Simulation summary

| Formula | Symmetry | Case | Method | Remark | Result |
|---|---|---|---|---|---|
| α-quartz silicon(IV) oxide | - | substitutional Mg on the Si site paired with substitutional S on the O site, charge -1, spin 1/2, about C1 symmetry, nucleus: S with 1 Si at 2.08 Å and 1 Mg at 2.53 Å, part of the defect and with the most spin | PBEsol on HSE06 geometries | the isotropic part lacks core polarization | isotropic ³³S hyperfine coupling a 25.9 MHz; axial ³³S hyperfine coupling b (A∥ = a + 2b) 68.1 MHz |
| bare Al(111) | - | band of the Al-O stretch of O bonded to Al and Mo (the higher in wavenumber of 2 such; one mode per cell) at the reacting site after the step MoO2Cl2 → MoO2Cl* + Cl*, 1.1 nm² cell | r2SCAN+rVV10 | not checked against measurements; this method's intensities are noisy here, and weak ones by twofold or more; the product may have lower forms | infrared intensity (per cell, field normal to the surface) 3.1 km/mol |
| α-aluminum(III) oxide | #167 | Ni interstitial defect, net spin 1 μB at charge -1 and 0 μB at charge -2 | DFT-HSE06 | one charge is never the lowest (negative U); from an extrapolated curve; such values missed their lab check | relaxation energy (charge -2, from the geometry of charge -1) 2.09 eV |
| cluster of 4 rhodium atoms on hydroxylated monoclinic HfO2(-111) with terminal and bridging OH densities of 2.3 and 2.3 per nm² | - | unreacted with the surface | rev-vdW-DF2 | the same calculation in r2SCAN+rVV10 missed its lab check; rests on an intact structure that is metastable against reacting with the surface; the flat form isn't level | energy of the heaped or upright form less the flat-lying form -0.96 eV |
| bilayer of WSiGeN4 (N-Ge-N-W-N-Si-N from the bottom) on MoSi2N4 in AbBcBbA BaAcAaB stacking | - | sites lettered from the bottom, anions in capitals, strained to a common lattice | r2SCAN+rVV10 | not checked against measurements | valence band maximum relative to the vacuum above (at Γ) -4.746 eV; share of the valence band maximum on layer 1 from the bottom 96 %; share of the valence band maximum on layer 2 from the bottom 4 %; conduction band minimum relative to the vacuum above (at K) -3.092 eV; share of the conduction band minimum on layer 1 from the bottom 0.00 %; share of the conduction band minimum on layer 2 from the bottom 100 % |
| MoP (molybdenum monophosphide) | #187 | Ta_i diffusion | DFT-r2SCAN | - | Bader charge of Ta (at the transition state) 0.87 e; magnetic moment of Ta (at the transition state) 0 μB; relaxation volume (at the transition state) 26.7 Å³; shortest Ta-P distance (at the transition state) 2.23 Å; shortest Ta-Mo distance (at the transition state) 2.41 Å |
| bare Ir(111) | - | ordered monolayer of the thiol C11H24S (R-SH → RS* + ½ H2, R = undecyl), 4.49 molecules per nm², 2 per cell | rev-vdW-DF2 | - | number of gauche bonds in the tails 0 per cell; mean number of bonds to the surface 2.5 per molecule; mean bond length from the molecule's S to the surface's Ir 2.46 Å |
| a 5-atom Co cluster on bare α-MoO3(010) | - | lowest form found, unreacted with the surface | DFT-PBEsol | the same calculation in r2SCAN+rVV10 missed its lab check; an atom lies within the surface; includes the cost of raising sunken adatoms to the surface; the flat form isn't level | binding energy per atom against isolated adatoms (positive if bound) -0.44 eV |